DFT results

r²SCAN gives LiHgAsO4 (Pnma) a ΔH_f of -1.34 eV per atom.
r²SCAN+rVV10 predicts that ZnGaON (Pca21) has a ΔH_f of -1.19 eV per atom.
r²SCAN gives YNiGa2 (Cmcm) a ΔH_f of -0.69 eV per atom.
r²SCAN predicts that Ti4ZnAl11 (P4mm) has a ΔH_f of -0.42 eV per atom.
r²SCAN+rVV10 predicts that TlBrCl (Fmm2) has a ΔH_f of -0.85 eV per atom.
r²SCAN gives CaMg3Al8 (P3m1) a ΔH_f of -0.09 eV per atom.
r²SCAN gives L10 VPt a ΔH_f of -0.64 eV per atom.
r²SCAN gives tantalum nitride (Fmmm) (no spin) a ΔH_f of -1.00 eV per atom. Experimentally, TaN (phase not stated) has a formation enthalpy of -252.3 kJ/mol, or -1.307 eV/atom (298 K).
r²SCAN+rVV10 predicts that LaSbTe (P4/nmm) has a ΔH_f of -1.49 eV per atom.
r²SCAN+rVV10 gives HfTi3N4 (Cmmm) a ΔH_f of -2.00 eV per atom.
r²SCAN gives CaGe(BO3)2 (R-3) a ΔH_f of -2.60 eV per atom.
r²SCAN+rVV10 predicts that CeBi3Se6 (P21/m) has a ΔH_f of -0.88 eV per atom.